According to HSE06-D3(BJ) on r2SCAN+rVV10 geometries, a single CO$_2$ molecule on freestanding monolayer h-BN with a pore formed by removing one N atom and its three neighbors and replacing the 6 edge atoms with O (remark: r2SCAN+rVV10 missed its lab check on the few such cases measured; partly strain, at r2SCAN+rVV10's lattice constant) has an energy relative to the free gas (at the transition state for passing through) of 0.48 eV, a barrier to pass through the sheet from its physisorption well of 0.68 eV and a barrier from its well within the opening to the highest point of its way through of 0.34 eV.
At the HSE06-D3(BJ) on r2SCAN+rVV10 geometries level, a single HF molecule on freestanding graphene with a pore formed by removing one six-carbon ring and substituting O for the 6 edge atoms (remark: r2SCAN+rVV10 missed its lab check on the few such cases measured; partly strain, at r2SCAN+rVV10's lattice constant; only a gas that has settled in a well meets a barrier) shows an energy relative to the free gas (at the transition state for passing through) of -0.081 eV.